Computed values

Si0.308N0.434H0.258 glass (2.3 g/cc) by r2SCAN+rVV10 (remark: a learned potential made the glass) → κ_min (Cahill-Pohl, 300 K) 1.5 W m-1 K-1, high-temperature k_min from the Cahill model 2.0 W m-1 K-1, longitudinal sound velocity 8.15 km/s, transverse sound velocity vt 4.87 km/s
Se57As21In17Ag5 glass by r2SCAN+rVV10 (remark: a learned potential made the glass; its conductivities tend to be high) → κ_min (Cahill-Pohl, 300 K) 0.31 W m-1 K-1, high-temperature k_min from the Cahill model 0.32 W m-1 K-1, longitudinal sound velocity 2.58 km/s, transverse sound velocity vt 1.33 km/s